Computed values

| Crystal | Symmetry | Case | Functional | Theoretical smallest direct gap [eV] |
|---|---|---|---|---|
| PbMgC<sub>4</sub>N<sub>4</sub>S<sub>4</sub> | No. 82 | on the lattice of MgHgC4N4S4 | r²SCAN0 | 4.336 |